Computed values

amorphous In-Ga mixed oxide with a molar In-to-Ga ratio of 1:5, O atom (bonded to 3 Ga; 3.28 Å from the defect) at interstitial H (charge +1; as a hydroxyl; nearest metals Ga at 2.3 Å, Ga at 2.6 Å, Ga at 2.8 Å, Ga at 2.8 Å and Ga at 2.8 Å)
functional: r2SCAN meta-GGA
remark: not checked against measurements; a learned potential made the glass; without the cell's charged background, about 0.2 eV higher per unit of positive charge; with the core hole its sign may differ
O 1s binding energy shift in the initial-state approximation, relative to the O mean in the pristine film: -0.04 eV
ΔEB(O 1s, initial state) with respect to the same site in the defect-free cell: 0.10 eV